Computed values

r2SCAN meta-GGA predicts that CsNdNb2O7 (Pmc21) (remark: 4f levels left out) has a calculated E_g^dir of 3.04 eV. Boltzmann equation in r²SCAN, with Te's mass set to 32.1 gives Cu2ZnSiTe2S2 (Fmm2) (temperature: 300, mass of: Te, mass: 32.1) a directionally averaged κ_L at 300 K from the r2SCAN phonon BTE with one element's mass altered of 4.49 W/(m K), a maximum directional κ_L at 300 K from the r2SCAN phonon Boltzmann transport equation with one element's mass modified of 4.69 W/(m K), a lattice thermal conductivity along the least conductive direction at 300 K (BTE, r2SCAN, one element's atomic mass modified) of 4.30 W/(m K), a κ_lat anisotropy ratio (max/min) at 300 K from the r2SCAN phonon BTE with mass substitution on a single element of 1.09, an isotopically pure average lattice thermal conductivity at 300 K (r2SCAN, BTE, one element's mass changed) of 4.54 W/(m K) and an average frequency-normalised phonon broadening at 300 K from Boltzmann transport in r2SCAN with a modified mass for one element of 3.61 %. r2SCAN meta-GGA predicts that cubic ordered Hf0.5Zr0.5Mo (No. 225) has a mean atomic volume of 18 A^3/atom. r2SCAN meta-GGA predicts that rhombohedral YCu3Se3 (No. 148) has a crystallographic density D_x of 6.21 g/cc, a decomposition energy (negative if stable) of 17 meV atom⁻¹ and an atomisation energy per atom of 4.21 eV per atom. In experiments on YCu3Se3 (trigonal, Cu2Gd2/3Se2 type), the density is 6.14 g/cm³ (X-ray). an optimally tuned hybrid (PBE-based) gives benitoite-type BaSi4O9 a tuned short-range exact-exchange mixing parameter of 35.7 % and a spread of the Wannier function used for tuning of 0.83 Å². r²SCAN+rVV10 gives Sc3Hf2Sb3 (P63/mcm) a hyperbolic bandwidth of 0.00 eV, a metric chroma (C*) of 3, a L* value of 71, an a* (+ red, − green) of -1, a CIE 1976 colour parameter b* of 3 and a lowest of the three principal plasma energies of 2.72 eV. r2SCAN meta-GGA gives cubic elemental silver (No. 225) a B_0 of 103 GPa. Measurements on it find a bulk modulus of 100 GPa (fcc). r²SCAN+rVV10 gives CsYTe4 (P4/nbm) a κ_L along a at 300 K (BTE, r2SCAN) of 1.45 W/(m K), a BTE-calculated b-direction phonon thermal conductivity κ_ph at 300 K in r2SCAN of 1.45 W/(m K), a κ_L along c at 300 K (r2SCAN-BTE) of 0.62 W/(m K), a Λ at κ_cum/κ_L = 0.5 (r2SCAN phonon BTE, 300 K) of 22.4 nm, a mean κ_lat at 300 K with no phonon–isotope scattering (r2SCAN phonon BTE) of 1.18 W/(m K) and a four-phonon contribution to the total scattering rate of heat-carrying phonons at 300 K (BTE, r2SCAN) of 7.1 %. optB86b-vdW predicts that SiSeS (P21/c) has a magnetization M of 0.0 μB/atom. r2SCAN meta-GGA predicts that tetragonal Ta5As4 (No. 87) has a G of 80 GPa and an elastic modulus (E) of 200 GPa. r²SCAN+rVV10 gives trigonal Sr5Bi2Te2S6 (No. 164) a κ_L along a at 300 K (BTE, r2SCAN) of 3.44 W/(m K), a BTE-calculated b-direction phonon thermal conductivity κ_ph at 300 K in r2SCAN of 3.44 W/(m K), a κ_L along c at 300 K (r2SCAN-BTE) of 0.81 W/(m K), a Λ at κ_cum/κ_L = 0.5 (r2SCAN phonon BTE, 300 K) of 20.5 nm, a mean κ_lat at 300 K with no phonon–isotope scattering (r2SCAN phonon BTE) of 2.58 W/(m K) and a four-phonon contribution to the total scattering rate of heat-carrying phonons at 300 K (BTE, r2SCAN) of 8.2 %. r²SCAN+rVV10 gives the (11-2) facet of monoclinic Cs2(O2)Br (No. 12) (remark: perhaps lowered by a distortion) a specific surface energy of 0.2 J/m2.